crystal	symmetry	case	method	result	measured
Li2Sn2Se3	P-1	Pd substituting for Li, 1 in 10	GGA-PBEsol	a-axis length 4.254 Å; length of lattice vector b 6.605 Å; c 6.724 Å; mean dopant-site bond length (CN = 6) 2.667 Å; ΔV_atom/V_atom -1.181 %	-
Sn3PtS7Te	R3m	-	HSE	a-axis length 7.575 Å; c 17.59 Å	-
HgZn₂S₃	#146	-	r²SCAN	a-axis length 6.787 Å; c 19.44 Å	-
LiNbO3-type MgTiO3	R3c	-	HSE	a-axis length 5.060 Å; c 13.70 Å; ρ 3.942 g/cm^3; mean nearest-neighbor separation 1.882 Å; shortest nearest-neighbor distance 1.841 Å	a = 5.077, c = 13.716 Å (LiNbO3-type, quenched from 21 GPa and 1600 °C, measured at ambient pressure, powder X-ray diffraction); MgTiO3 (hexagonal, R-3): density = 3.85 g/cm³ (298 K)